Simulation summary

r2SCAN run on TiMo2(110) surface (I4/mmm), t_film = 6.6 Å finished: surface energy γ = 2.70 J/m²
LDA run on TiAl8(110) surface (I4/mmm), t_film = 12.2 Å finished: surface energy γ = 1.18 J/m²
PBEsol run on TiV2NiSi2(11-20) surface (R-3m), t_film = 3.7 Å finished: surface energy γ = 1.65 J/m²
PET-OMAD-S (machine-learned potential) run on Pd3Au2In2Sn (R3m), (11-20) surface, 11.1 Å film (remark: doubtful: the cells may differ in a second way, such as a distortion that only some of them made, so their differences needn't come from the stated change) finished: surface energy γ = 0.83 J/m²
EAM (force field) run on MgAg4Al2(0001) surface (R-3m), t_film = 6.9 Å (remark: doubtful: this method may have relaxed the cell to another structure than the given one) finished: surface energy γ = 1.13 J/m²
r2SCAN run on Nb2WSi2(100) surface (P4/mbm), t_film = 13.1 Å finished: surface energy γ = 2.51 J/m²
SevenNet-0 (machine-learned potential) run on delafossite CuGaO2 (R-3m), (10-10) surface, 4.3 Å film finished: surface energy γ = 1.49 J/m²
r²SCAN+SOC run on Ca2BiS(11-20) surface (R-3m), t_film = 6.0 Å finished: surface energy γ = 0.75 J/m²
r2SCAN run on Fe2RhAu(100) surface (I4/mmm), t_film = 7.6 Å finished: surface energy γ = 2.06 J/m²
SevenNet-0 (machine-learned potential) run on Au8Ag3In2(110) surface (Cmmm), t_film = 7.0 Å finished: surface energy γ = 0.59 J/m²
HSE06 run on YAgAl(10-10) surface (P-62m), t_film = 12.4 Å (remark: doubtful: it includes the strain energy of another functional's geometry) finished: surface energy γ = 1.32 J/m²
BLYP run on BiInSe3(010) surface (Pnma), t_film = 6.1 Å (remark: doubtful: it includes the strain energy of another functional's geometry) finished: surface energy γ = 0.27 J/m²